First-principles data

r2SCAN predicts that the (01-1) surface of MgMnV(PO4)2F2 [P-1] (ending in F over O, Mg and F) has a workfunction of 5.98 eV.

r2SCAN predicts that the (101) surface of Pt2CuZn [I4/mmm] (ending in half a plane of Pt over Cu) has a workfunction of 4.98 eV.

r2SCAN predicts that the (101) face of CaCoNiSi2 [I-4m2] (top layer half a plane of Ca, then Co) has a workfunction of 2.83 eV.

r2SCAN predicts that the (001) face of MnCo4Al5 [P4/mmm] (top layer Al, then Co, Al, Co, Al, Co, Al and Co) has a workfunction of 3.63 eV.

r2SCAN predicts that the (10-11) face of SrZrP2 [R-3m] (top layer Sr, then P) has a workfunction of 2.08 eV.

r2SCAN predicts that the (10-1) surface of MnIr5 [P2/m] (ending in Ir over Ir, Ir, Ir and Ir) has a workfunction of 5.15 eV.

r2SCAN predicts that the (0001) surface of WFe2 [P63/mmc] (ending in 3 Fe over W) has a workfunction of 4.61 eV.

r2SCAN predicts that the (110) face of Ca6In2O [Fm-3m] (top layer half a plane of Ca, then Ca2In2O) has a workfunction of 2.78 eV.